DFT results

indium gallium zinc oxide InGaZnO₄ in No. 10, aluminum at the zinc position neighboring an indium vacancy (Al_Zn–V_In), Ga and Zn ordered in rows, charge -1, spin 1/2, on the In site with 6 O at a mean 2.19 Å, about Cs symmetry, nucleus: Al with 4 O at 1.75 to 1.84 Å, part of the defect, 5.74 Å from the atom with the most spin
functional: PBEsol on HSE06 geometries
remark: the isotropic part lacks core polarization
²⁷Al isotropic hyperfine coupling constant: -0.14 MHz
axial hyperfine coupling constant b of ²⁷Al with A∥ = a + 2b: 0.08 MHz